First-principles data

According to r²SCAN+rVV10, the InP(110)-supported Zn_4 cluster (bare support) (lowest-energy structure lying parallel to the surface) (remark: the flat form isn't level) has a minimum intra-cluster Zn-Zn bond length of 2.52 Å, a distance to the nearest surface P atom of 2.37 Å, a net atomic charge summed over the cluster, Bader method of 0.70 e, a net spin magnetisation of the cluster by Hirshfeld partitioning of 0.0 Bohr magnetons and an E_adh (vs. isolated cluster at its as-adsorbed geometry, positive if bound) of 4.09 eV.